- GaCu2Zr [Fm-3m], uniaxial strain ∥ [111]: -1.5%: HISS+SOC calculated band gap E_g 0.00 eV
- InAl5P3Bi3 [P3m1]: PET-MAD-S 1.6 (machine-learned potential) (remark: without LO-TO splitting) highest phonon wavenumber at q = 0 (without LO–TO splitting) 413 cm⁻¹
- Zn2MgSr [Amm2]: WC volume per atom 23.5 Å³ per atom
- Au2AgZn [R-3m]: DFT (PBEsol) lowest zone-center optical phonon frequency (negative if imaginary) 43.11 cm⁻¹, ρ_ab (phonon-limited, 300 K) 5.861 uOhm cm, e-ph resistivity at 300 K (I ∥ c) 4.535 uOhm cm, dimensionless electron–phonon coupling λ_el-ph 0.298, conduction-electron mean free path at 300 K 19.40 nm
- IrRu5Nb2 [Amm2]: PET-MAD-S 1.6 (machine-learned potential) bulk modulus B 231 GPa
- Zn5Mn [Cmmm]: PBEsol+DMFT max. long-lived d moment (PM state) 2.662 μ_B, maximum equal-time d-shell moment 2.965 μ_B
- Hf2IrAg [P4/mmm]: hybrid DFT (HSE06) volume per atom 18.4 Å³ per atom
- NiZr2Si2 [P4/mbm]: DFT (r2SCAN) bulk resistivity at room temperature 53.8 uOhm cm
- Na2CdSnO4 [I-4]: MACE-MPA-0 (machine-learned potential) (remark: without LO-TO splitting) highest phonon wavenumber at q = 0 (without LO–TO splitting) 603 cm⁻¹
- CaCuPtSi2 [I-4m2], +2.4% biaxial strain in the (001) plane: DFT (r2SCAN) (remark: without LO-TO splitting) highest phonon wavenumber at q = 0 (without LO–TO splitting) 394 cm⁻¹
- TiSrSb [I4/mmm], biaxially strained by +1% in the (110) plane: DFT (r2SCAN) average DOS within approximately ±0.2 eV of the Fermi level 0.952 states/eV per atom, E_strained − E_unstrained 1.735 meV per atom, average in-plane stress (tensile positive) 1.004 GPa
- NbNaCs2Se4 [I-42m]: DFT (LDA) (remark: without LO-TO splitting) highest phonon wavenumber at q = 0 (without LO–TO splitting) 316 cm⁻¹
- AuCaAs [I41md]: DFT (r2SCAN) (remark: doubtful: it includes the strain energy of another functional's geometry) relative total energy (P63mc phase taken as zero) 80.19 meV per atom
- LuAP [R3c]: DFT (PBEsol) lowest zone-center optical phonon frequency (negative if imaginary) 107.7 cm⁻¹
- Al6Si5 [R-3c]: hybrid DFT (HSE06) formation energy from the elements 0.11 eV per atom
- ordered Cs0.5Rb0.5KAuBi [Pm]: MACE-MPA-0+D3(BJ) (machine-learned potential) bulk modulus B 18 GPa